First-principles data

HSE predicts that a (101)-oriented surface of lithium oxide (Li2O) (space group P42/mnm) (12.4-Å-thick slab) has a calculated Eg^dir of 4.086 eV.

WC predicts that hafnium nickel platinum silicide (Hf4NiPtSi6) (space group Fmm2) has a mean density of states in a window of roughly ±0.4 eV centred on EF of 0.297 states/eV per atom.

SOGGA predicts that a (110) film of YAlSi (about 7 Å thick (on the ordered crystal's own axes), with Cd for the outermost Al) has a mean density of states in a window of roughly ±0.2 eV centred on EF of 0.568 states/eV per atom.

HSE predicts that a (010)-oriented surface of sodium indium oxide (Na5InO4) (space group Pmmn) (11.4-Å-thick slab) has an E_vac − E_CBM of 1.79 eV.

MACE-MPA-0 (machine-learned potential) gives Sr_Sb^{0} in strontium palladium antimonide (SrPdSb) (space group P63/mmc) (24-atom supercell, elemental reference states) a ΔEf of 2.17 eV.

r²SCAN predicts that the Zr-Co-Pd compound ZrCo4Pd (space group F-43m) has an a of 6.802 Å.

HSE gives a (110)-oriented surface of Ni-Bi compound NiBi2 (space group Pa-3) (4.6-Å-thick slab) (remark: doubtful) a calculated bandgap of 0.28 eV.

GGA-PBEsol predicts that Ge_Sn in strontium magnesium tin silicide (SrMg2SnSi) (space group I4mm) (substitution level 1/5) has a mean density of states in a window of roughly ±0.4 eV centred on EF of 0.367 states/eV per atom.